Computed values

amorphous phase of InGaZnO4 (3 K/ps quench), interstitial H (charge 0; as H on metal; nearest metals Zn at 1.8 Å, Ga at 2.1 Å, Ga at 2.4 Å, Ga at 2.6 Å and Ga at 3.3 Å) | HSE06 (remark: not checked against measurements; a learned potential made the glass; the structure isn't a minimum in HSE06) | energy relative to the mean of the two neighbouring charge states (positive if this form is never stable, counting only the hydride at -1): 2.33 eV
an extra Ca atom in borosilicate glass with four B to 15 Si, charge 0, mean over cells' lowest sites | r2SCAN (remark: not checked against measurements; the glass is a bond-switching model) | solution energy (against bulk Ca): -0.88 eV | solution energy (against a free Ca atom): -2.98 eV